Simulation summary

TaTi4Ge3 (C2/c), Al_Ge (next to 2 Ge and 8 Ti), 1 of 12 replaced; HSE06 hybrid DFT; substitution energy 0.84 eV
TiZr2GeO8 (P2), Si_Ge, 1 of 4 replaced; r2SCAN+D3(BJ) (remark: doubtful: it includes the strain energy of another functional's geometry); substitution energy -2.72 eV
Fe13Ge3 (Pm-3m), Au_Fe (site 2 of 4), 1 of 26 replaced; SevenNet-0 (machine-learned potential); substitution energy 0.87 eV
AgPdF4 (C2/c), Cl_F (2-fold site), 1 of 16 replaced; OFR2 (remark: doubtful: it includes the strain energy of another functional's geometry); substitution energy 0.78 eV
orthorhombic SnCd2O4, Ge_Cd, 1 of 8 replaced; HSE06 hybrid DFT; substitution energy 1.01 eV
V3CoNi2Si3 (P3m1), As substituting for Si (site 2 of 3), 1 in 12; DFT (PBEsol) (remark: doubtful: the cells may be in different spin or electronic states, so their differences needn't come from the stated change); substitution energy 0.41 eV
Zn3Cd5S7Se (P3m1), P_S (site 5 of 7), 1 of 21 replaced; DFT-LDA (remark: doubtful: it includes the strain energy of another functional's geometry); substitution energy 2.38 eV
Ta4Ti3SiC4 (P3m1), Nb_Ta (site 1 of 4), 1 of 16 replaced; DFT (PBEsol); substitution energy 0.03 eV
stannite-type SnZnCu2Se4, C_Se, 1 of 16 replaced; r2SCAN meta-GGA; substitution energy 3.99 eV
Sc4SeS3 (Cmmm), P_S (site 1 of 2), 1 of 12 replaced; HSE06 hybrid DFT; substitution energy 0.25 eV
Co2MnGe (Fm-3m), Sb_Mn, 1 of 8 replaced; BEEF-vdW (remark: doubtful: it includes the strain energy of another functional's geometry); substitution energy 2.17 eV
BaAg2Bi2 (P-1), In substituting for Ag (6-fold site), 1 in 12; r2SCAN+rVV10+SOC (remark: doubtful: it includes the strain energy of another functional's geometry); substitution energy -0.02 eV
Ga2SeS, I substituting for Se in a sheet, 1 in 8; r2SCAN meta-GGA; substitution energy 1.90 eV
Zn7Pd2Zr3 (C2/m), Y_Zr (15-fold site), 1 of 9 replaced; DFT (PBEsol); substitution energy -0.02 eV
Al3PAsSb (P3m1), S_As (site 1 of 2), 1 of 8 replaced; r2SCAN meta-GGA; substitution energy 0.34 eV
AlZr3N (Cmcm), Hf_Zr (14-fold site), 1 of 18 replaced; HSE06 hybrid DFT; substitution energy 0.11 eV
InNb3 (Pm-3n), Hf_In, 1 of 8 replaced; HSE06 hybrid DFT; substitution energy -0.23 eV
PtTa (P4/nmm), Pd_Pt, 1 of 16 replaced; r2SCAN meta-GGA; substitution energy 0.53 eV
V2Nb3C2N3 (P3m1), Mo_Nb (site 1 of 3), 1 of 12 replaced; r2SCAN meta-GGA; substitution energy 0.25 eV
Al2AsSb (C2/m), Se_Sb, 1 of 18 replaced; r2SCAN meta-GGA (remark: doubtful: it includes the strain energy of another functional's geometry); substitution energy -1.53 eV
Ir5TiMg2B2 (P4/mbm), Cu_Ir (4-fold site), 1 of 20 replaced; PET-MAD-S 1.6 (machine-learned potential); substitution energy 1.06 eV
CuAl2-type FeGe2, Sb_Fe, 1 of 8 replaced; MACE-MPA-0 (machine-learned potential); substitution energy 2.12 eV
InZn2AgSc4 (R-3m), Ga_Zn, 1 of 8 replaced; DFT-LDA (remark: doubtful: it includes the strain energy of another functional's geometry); substitution energy -0.58 eV
Sn3Pb5S4Se4 (Pmm2), Al_Sn (site 3 of 3), 1 of 6 replaced; r2SCAN+rVV10+SOC (remark: doubtful: it includes the strain energy of another functional's geometry); substitution energy 0.03 eV